Hf2MoO6 [P-1, no. 2]
functional: r2SCAN+U
averaged Hf self-IFC: 362 N/m
averaged Mo self-IFC: 400 N/m
averaged O self-IFC: 226 N/m

Zr3GaC [Cmcm, no. 63]
functional: r2SCAN meta-GGA
temperature coefficient of resistance (TCR) at room temperature: 0.38 % per K
specific electrical resistance at 77 K: 5.9 μΩ·cm
8 nm wire resistivity at room temperature along the best of three axes: 27 μΩ·cm
current-weighted average electron MFP ⟨ℓ⟩ at room temperature: 3.7 nm
Drude scattering time τ at room temperature: 8.4 fs
electronic heat conductivity λe at room temperature by the Wiedemann–Franz–Lorenz law: 18 W/m·K

PbTa4O11 [R32, no. 155]
functional: r2SCAN meta-GGA
rms vibrational amplitude of lead in the c direction at 298 K: 0.101 Å
u_rms of Pb perpendicular to c at 298 K: 0.105 Å
rms vibrational amplitude of tantalum in the c direction at 298 K: 0.058 Å
u_rms of Ta perpendicular to c at 298 K: 0.071 Å
rms vibrational amplitude of oxygen in the c direction at 298 K: 0.079 Å
u_rms of O perpendicular to c at 298 K: 0.087 Å

chalcopyrite CaGeN2, free carriers (electrons)
functional: r2SCAN + SOC
S (300 K, doping 1e+18 cm⁻³): -348 uV/K
S (300 K, doping 1e+19 cm⁻³): -164 uV/K
S (300 K, doping 1e+20 cm⁻³): -46 uV/K

Ba3Te2O9 [P63/mmc, no. 194], calculated at 300 K
functional: r2SCAN meta-GGA
phonon frequency below which 50% of the heat is carried for a grain size of 100 nm: 70 cm-1
phonon frequency below which 90% of the heat is carried for a grain size of 100 nm: 331 cm-1

CaZrV2O8 [I-4m2, no. 119]
functional: r2SCAN meta-GGA
distance between the nearest vanadium and oxygen atoms: 1.70 Å
distance between the nearest zirconium and oxygen atoms: 2.19 Å
distance between the nearest calcium and oxygen atoms: 2.29 Å

CoSb3 [Im-3], holes
functional: r2SCAN + SOC
remark: The undoped crystal's own electrons and holes change the coefficient by 10 μV/K or more up to 10¹⁸ per cm³ at 600 K and up to 10¹⁹ at 900 K, and the second set's often at heavier doping and lower temperature too. Those values hang on the gap, and on giving electrons and holes the same relaxation time. HSE06 gives these bands a gap of 0.65 eV
max. power factor/τ (Seebeck magnitude ≥ 100 μV/K, T = 300 K): 1.2 ×10¹⁰ W/(m K² s)

KCu3Te2 [C2/m, no. 12]
functional: r2SCAN meta-GGA
wavenumber ν̃ of the most intense IR line: 110 cm-1
IR intensity of the most intense mode: 113 km/mol
total integrated IR intensity: 399 km/mol
maximum polar LO phonon wavenumber: 214 cm-1